Calculated properties

Neutral In_Sn in Ag3In4Sn [P3m1] (32-site supercell, all Δμ = 0 relative to the elemental phases) was studied in r²SCAN, where its defect formation energy equals -0.31 eV.